Simulation summary

formula & symmetry & case & method & remark & result \\
\hline
Sr2Ru4Si3Ge & Amm2 & at 2.5 GPa & r2SCAN & - & unit cell dimension a 5.995 angstrom; lattice parameter b 5.993 angstrom; cell length c 10.02 angstrom; mass density 6.794 g/cm3; mean distance to the closest neighbouring atom 2.543 angstrom; minimum distance from Ru to its nearest neighbors 2.349 angstrom \\
palmierite-type Sr3V2O8 & - & -3% biaxial strain in the (10-10) plane & PBEsol & - & E_strained − E_unstrained 15.28 meV atom⁻¹; mean biaxial stress (tension positive) -6.050 GPa \\
wurtzite HgS & - & - & PBEsol & - & lowest optical-branch frequency at the BZ center (negative for an imaginary mode) 24.51 cm^-1; c-axis lattice thermal conductivity at 300 K 1.951 W/m-K \\
Mn3Pd2 & P4/mmm & - & r2SCAN & not the ground state; doubtful: it relaxed to a cell whose proportions differ from the given one's by over 8% & elastic stiffness coefficient c13 101.1 GPa; elastic stiffness coefficient c33 166.9 GPa; elastic stiffness coefficient c44 78.54 GPa; maximum local spin moment 4.236 Bohr magnetons; Voigt-Reuss-Hill Poisson ratio ν_VRH 0.345; longitudinal wave speed c_L in a polycrystal 4.692 km/s \\
CaPbSe2 & R-3m & - & WC & - & theoretical VBM–CBM gap 1.25 eV \\
Sr4Ir4TlCdSi2 & I4mm & - & r2SCAN+SOC & - & density of states within about 0.4 eV of the Fermi energy 0.387 states/eV per atom \\
CaIn2Ge2 & P-3m1 & - & r2SCAN & - & ρ × λ parallel to the c axis 168.5 10⁻¹⁶ Ω m² \\
Mg4Zn3In & P4/mmm & - & r2SCAN+D3(BJ) & - & density of states within about 0.2 eV of the Fermi energy 0.301 states/eV per atom \\
Fe4AlGa3Ge4 & I4mm & - & HSE06 & - & ΔH_f 0.22 eV per atom \\
BaSr3ZnAu & Pmm2 & - & MACE-MPA-0 (machine-learned potential) & doubtful: the cell and its end members may not have kept one structure & excess enthalpy over a mechanical mixture of P4/mmm Sr4ZnAu and P4/mmm Ba4ZnAu 6.020 meV atom⁻¹ \\
SrPbCdO2ICl & Cm & - & r2SCAN+rVV10 & - & conduction-band effective mass 0.76 mₑ \\
WNi4 & I4/m & -1% uniaxial strain along [100] & PBEsol & - & lowest optical-branch frequency at the BZ center (negative for an imaginary mode) 182.2 cm^-1 \\
CuLa2N2 & I4/mmm & - & HSE06 & - & theoretical VBM–CBM gap 0.00 eV \\
Cu2BrI & P42cm & - & LDA & - & directional harmonic mean hole mass ⟨1/m_h*⟩⁻¹ 0.583 mₑ \\
LuZr3N4 & Cmmm & - & WC & - & density of states within about 0.2 eV of the Fermi energy 0.276 states/eV per atom \\
BaSrF2 & R-3m & - & r2SCAN & - & lowest optical-branch frequency at the BZ center (negative for an imaginary mode) 75.07 cm^-1 \\
Ca2MgSe3 & P-3m1 & - & M08-HX & - & theoretical minimum direct band gap 6.128 eV \\
BaRh3B2 & P6/mmm & - & PET-MAD-S 1.6 (machine-learned potential) & - & G_Hill 89.13 GPa; VRH Young's modulus 228.5 GPa; elastic stiffness coefficient c11 312.0 GPa; elastic stiffness coefficient c12 116.1 GPa; elastic stiffness coefficient c13 87.05 GPa; elastic stiffness coefficient c33 369.9 GPa \\
BaRu2SiP & I4mm & - & mBEEF & - & density of states within about 0.2 eV of the Fermi energy 0.429 states/eV per atom \\
LiNbO2 & P63/mmc & +3% uniaxial strain along [11-20], other dimensions held & r2SCAN & - & E_strained − E_unstrained 10.94 meV atom⁻¹; uniaxial normal stress (compression negative) 12.42 GPa \\
CaYPS & R3m & - & r2SCAN & - & unit cell dimension a 4.035 angstrom; cell length c 19.90 angstrom; mass density 3.410 g/cm3; mean distance to the closest neighbouring atom 2.824 angstrom \\
CsHSe & P21/m & - & r2SCAN & - & theoretical VBM–CBM gap 3.20 eV \\
Ag2Pd3Zn & P4/mmm & - & r2SCAN & without LO-TO splitting & highest optical phonon frequency at Γ 216 cm^-1 \\
Ga2Al3N5 & R3m & - & LDA & doubtful: it includes the strain energy of another functional's geometry & ΔH_f -1.54 eV per atom \\
SrZn2F6 & C2/m & - & r2SCAN & - & theoretical minimum direct band gap 5.483 eV \\
AcAgOTe & P4/nmm & - & PBEsol & - & lowest optical-branch frequency at the BZ center (negative for an imaginary mode) 50.46 cm^-1 \\
LaNb2Ru3 & P4/mmm & +1.6% biaxial strain in the (100) plane & r2SCAN+SOC & - & density of states within about 0.2 eV of the Fermi energy 0.625 states/eV per atom; E_strained − E_unstrained 9.551 meV atom⁻¹; mean biaxial stress (tension positive) 5.172 GPa \\
AgZn2GaSe4 & I-42m & -1.2% uniaxial strain along [110] & r2SCAN & - & E_strained − E_unstrained 0.718 meV atom⁻¹; uniaxial normal stress (compression negative) -0.813 GPa \\
SrGeNb2O8 & C2/m & - & HSE12s & - & theoretical minimum direct band gap 6.269 eV \\
HgZnSTe & I212121 & +1.5% uniaxial strain along [001], other dimensions held & r2SCAN & - & mean distance to the closest neighbouring atom 2.508 angstrom; minimum distance from S to its nearest neighbors 2.356 angstrom; first-shell S bond distance (max.) 2.632 angstrom \\
ZrVSi & P4/nmm & - & LDA & without LO-TO splitting & highest optical phonon frequency at Γ 390 cm^-1 \\
Zn2SbBr & P-4m2 & - & HSE06 & - & theoretical VBM–CBM gap 1.74 eV \\